{"compound": "K4Ce3PuS8", "space_group": "R-3m", "method": "r2SCAN+rVV10", "electron density of states mass [m_e]": 8.0, "effective density of conduction states at 300 K [per cm³]": 5.7e+20, "distance to the next conduction band of its spin [eV]": 0.02, "distance to the conduction bottom of the other spin [eV]": 0.57, "hole density of states mass [m_e]": 17, "effective density of valence states at 300 K [per cm³]": 1.7e+21}
{"compound": "Cs4AgBr3", "space_group": "Cmmm", "method": "r2SCAN+rVV10", "electron density of states mass [m_e]": 1.2, "effective density of conduction states at 300 K [per cm³]": 3.2e+19, "distance to the next conduction band [eV]": 0.41, "hole mass [m_e]": 3.4, "hole density of states mass [m_e]": 5.8, "effective density of valence states at 300 K [per cm³]": 3.5e+20}